Computed values

With r²SCAN+rVV10, we obtain for the reaction SiMe2(tBu)(NMe2) → C8H20NSi* + H* (by C-H scission; SiMe2(tBu)(NMe2) = (tert-butyl)(dimethylamino)dimethylsilane) on bare W(110) surface (1.13 nm² supercell) a C–H separation at the saddle point for the bond that breaks of 1.37 Å, a lower bound on the saddle-point imaginary frequency of 900 1/cm and a zero-point correction to the TS energy referenced to the separated reactants of -0.12 eV.
Calculations on the reaction Ru(tmm)(CO)3 → C7H5O3Ru* + H* (by C-H scission, on the surface's metal atoms; Ru(tmm)(CO)3 = tricarbonyl(trimethylenemethane)ruthenium) on pristine tetragonal W2N(001) adopting the β-Mo2N structure (1.46 nm² supercell) with r²SCAN+rVV10 (remark: the slab has a lower form) yield a C–H separation at the saddle point for the bond that breaks of 1.69 Å, a lower bound on the saddle-point imaginary frequency of 786 1/cm and a zero-point correction to the TS energy referenced to the separated reactants of -0.27 eV.
Calculations on the reaction Cu(dmap)2 → C10H23CuN2O2* + H* (by C-H scission; Cu(dmap)2 = bis(1-dimethylamino-2-propoxo)copper) on bare Ru(0001) surface (1.57 nm² supercell) with r²SCAN+rVV10 (remark: other bonds change too) yield a C–H separation at the saddle point for the bond that breaks of 1.47 Å, a lower bound on the saddle-point imaginary frequency of 975 1/cm and a zero-point correction to the TS energy referenced to the separated reactants of -0.20 eV.